Compound  Space group  Case  Method  Remark  Result
SrAl4O7  C2/c  Ni substituting for Al (NiAl) (site 1 of 2), substituted fraction x = 1/8  r2SCAN+rVV10  -  calculated E_gap (HOMO-LUMO) 1.550 eV
Pb5HgTe6  C2/m  -  HSE06 hybrid DFT  doubtful  calculated largest eigenvalue gap in the neighborhood of the Fermi level 0.226 eV; calculated E_gap (HOMO-LUMO) 0.226 eV
rhombohedral BaTiO3  -  Cr substituting for Ti (CrTi), substituted fraction x = 1/9  r2SCAN meta-GGA  -  a-axis lattice constant 5.666 Å; cell length c 6.975 Å; average distance from the dopant site to its 6 nearest neighbors 1.982 Å; volume change per atom -0.730 %
(100)-oriented Mo5Ag surface  P2/m  8.0 Å slab  DFT (PBEsol)  -  electronic DOS in a window of about ±0.2 eV centered on the Fermi energy 0.762 states/eV per atom
Zn3Al2Se6  R3  Bi substituting for Se (BiSe) (site 1 of 4), substituted fraction x = 1/24  r2SCAN+rVV10  -  total spin magnetic moment of the cell 1 μ_B; largest local magnetic moment (spin contribution) 0.218 μ_B
Ir3Rh5Co8  P3m1  -  r2SCAN meta-GGA  -  a-axis lattice constant 2.639 Å; cell length c 33.51 Å
Sr2CN2F2  P-3m1  -  optB88-vdW  -  CBM effective mass 0.62 m0
CdHgZn2Te4  Amm2  neutral Te self-interstitial (Te_i), 32-atom supercell, elemental reference states  r2SCAN+rVV10  -  formation enthalpy 2.12 eV
anti-rutile Ti2N  -  Ce substituting for Ti (CeTi), 25% Ce doping  HSE12s  -  electronic DOS in a window of about ±0.4 eV centered on the Fermi energy 0.540 states/eV per atom
Th2Zn17-type Y2Co17  -  -  r2SCAN meta-GGA  -  electronic DOS in a window of about ±0.4 eV centered on the Fermi energy 0.935 states/eV per atom; near-E_F spin polarization -68.45 %; largest local magnetic moment (spin contribution) 1.954 μ_B
Fe4Pt5Ni  P4/mmm  Mn substituting for Pt (MnPt) (site 3 of 3), 10% Mn doping  BLYP  -  electronic DOS in a window of about ±0.4 eV centered on the Fermi energy 1.013 states/eV per atom; near-E_F spin polarization -39.23 %; total spin magnetic moment of the cell 30.88 μ_B; largest local magnetic moment (spin contribution) 3.411 μ_B
Ta6Mo  R-3  (10-11) surface, 8.2 Å film  r2SCAN+rVV10  -  calculated band gap 0.00 eV
ordered Sc3Ga0.25Al0.75  P4/mmm  -  r2SCAN+SOC  -  electronic DOS in a window of about ±0.4 eV centered on the Fermi energy 1.294 states/eV per atom
ordered Ba0.8Sr0.2Te  Fmmm  -  HSE06 hybrid DFT  -  calculated largest eigenvalue gap in the neighborhood of the Fermi level 2.320 eV; calculated E_gap (HOMO-LUMO) 2.320 eV
Sc5ZrAu4  P4/mmm  (110) surface, 7.0 Å film  HSE06 hybrid DFT  -  calculated band gap 0.00 eV
Rh2Ni3  Immm  -  SOGGA  -  magnetic moment 0.65 μB per atom